| Compound | Space group | System | Method | Remark | Result |
|---|---|---|---|---|---|
| NbN | P-62m | neutral N vacancy, 36-atom cell | r2SCAN+SOC | - | density of electronic states g(E) within roughly 0.4 eV on either side of the Fermi level 0.230 states/eV per atom |
| Pt2FeV | P4/mmm | - | DFT (LDA) | doubtful | density of electronic states g(E) within roughly 0.4 eV on either side of the Fermi level 0.874 states/eV per atom; near-EF spin polarization -60.53 %; maximum site-projected spin moment 2.055 μB |
| ScBaB2O6 | R-3 | silicon on the boron site, on 1 of 8 sublattice sites | DFT (r2SCAN) | - | cell length a 5.207 angstrom; unit-cell parameter c 16.91 angstrom; average nearest-neighbor distance at the 3-coordinate dopant site 1.558 angstrom; volume change per atom 1.139 % |
| Zn4Zr5Sc | P4/mmm | - | DFT (PBEsol) | - | density of electronic states g(E) within roughly 0.4 eV on either side of the Fermi level 0.810 states/eV per atom |
| SiP | Pnnm | - | DFT (r2SCAN) | - | E_onset (α = 10 μm⁻¹) 1.931 eV; reflectivity at 589 nm 39.24 %; refractive index at 589 nm 4.190; optical constant k at λ = 589 nm 0.806; refractive index at 193 nm 1.538; optical constant k at λ = 193 nm 2.741 |
| AlRu3Sc2 | Cmmm | (010) surface, slab thickness = 19.7 Å | DFT (LDA) | - | WF 4.0 eV |
| Ag3Pt2 | I4/mmm | (101) surface, slab thickness = 5.5 Å | HSE12 | - | WF 4.6 eV |
| ZnHgO2 | I-42d | silver on the mercury site, on 1 of 8 sublattice sites | DFT (r2SCAN) | - | net spin magnetic moment per cell 1 μB; maximum site-projected spin moment 0.302 μB |
| fergusonite lutetium orthoniobate | - | strontium on the lutetium site, on 1 of 4 sublattice sites | DD-RSH-CAM | - | calculated largest Eg near the Fermi energy 4.830 eV; calculated energy gap between occupied and unoccupied states 1.020 eV; net spin magnetic moment per cell 1 μB; maximum site-projected spin moment 0.396 μB |
| ZnPt3Ti2 | C2/m | (100) surface, slab thickness = 4.1 Å | hybrid DFT (HSE06) | - | WF 4.1 eV |
| BiGa3 | P63/mmc | - | PET-OMat-S (machine-learned potential) | without LO-TO splitting | highest optical phonon frequency at Γ 121 cm-1 |
| Sn2Au2Sb | Cmc21 | - | DFT (r2SCAN) | - | average volume per atom 27 Å^3/atom |
| GaCu2NiSc4 | R-3m | neutral nickel-on-gallium antisite, 32-atom supercell, elemental reference states | DFT (LDA) | doubtful: it includes the strain energy of another functional's geometry | formation energy E_f 0.8 eV |
| Ga4SrBaO8 | P-31m | neutral lithium in an interstitial position, 42-atom supercell | r2SCAN+SOC | - | calculated largest Eg near the Fermi energy 3.454 eV; calculated energy gap between occupied and unoccupied states 0.000 eV |
| Ca2Ag4ZnAl3 | P-4m2 | - | hybrid DFT (HSE06) | - | density of electronic states g(E) within roughly 0.4 eV on either side of the Fermi level 0.398 states/eV per atom |
| Al2Co2Ti | R3m | gallium on the cobalt site (next to 6 Al and 6 Co), on 1 of 14 sublattice sites | PBEsol+DMFT | - | largest long-lived d-shell local moment in the paramagnetic state 0.379 μB; maximum short-time (τ = 0) d-shell moment 1.654 μB |